Compound; Symmetry; Case; Functional; CBM effective mass [m_0]
Ga8SnGeO16; No. 2; (010) in-plane biaxial strain of -1%; PBEsol+D3; 0.25